Simulation summary

ωB97X-D3(BJ) predicts that gaseous AgBr⁻ (doublet, anion of: silver monobromide) has a zero-point energy of 0.010 eV and a vibrational frequency (harmonic) of 167 cm-1.